{"formula": "Mo2Te3Se", "sg": "No. 160", "xc": "hybrid DFT (HSE06)", "calculated Eg [eV]": 1.22}
{"formula": "La2NbReN6", "sg": "No. 7", "xc": "hybrid DFT (HSE06)", "calculated Eg [eV]": 1.64}
{"formula": "KAuS2", "sg": "No. 127", "xc": "HSEsol", "calculated Eg [eV]": 2.04}
{"formula": "RbCaSb", "sg": "No. 129", "xc": "hybrid DFT (HSE06)", "calculated Eg [eV]": 2.13}
{"formula": "Cs3TlV2O6F2", "sg": "P-3m1", "xc": "DD-r²SCANH with spin-orbit coupling", "calculated Eg [eV]": 5.96}
{"formula": "Na2HgMoF4", "sg": "No. 87", "xc": "r²SCAN+U", "calculated Eg [eV]": 2.29}
{"formula": "HoAgSe2", "sg": "I-42d", "xc": "hybrid DFT (HSE06)", "remark": "4f levels left out", "calculated Eg [eV]": 2.78}
{"formula": "TaSbO4", "sg": "No. 15", "xc": "DFT (r2SCAN)", "calculated Eg [eV]": 2.75, "expt.": "TaSbO4 (phase not stated): band gap = 3.7 eV (powder)"}